Calculated properties

Q: What does r²SCAN give for an In atom (bonded to 6 O; 2.83 Å from the defect) at interstitial H (charge +1; as a hydroxyl; nearest metals Ga at 2.5 Å, In at 2.7 Å, In at 2.7 Å, In at 2.8 Å and Zn at 3.1 Å) in low-density non-crystalline InGaZnO4 (mass density 5.53 g/cm³) (remark: not checked against measurements; a learned potential made the glass; without the cell's charged background, about 0.2 eV higher per unit of positive charge; with the core hole its sign may differ)?
A: The initial-state In 1s binding energy relative to the average for indium in the defect-free film is -0.11 eV and the initial-state contribution to the In 1s binding energy shift, referenced to the same atom with no defect present is 0.07 eV.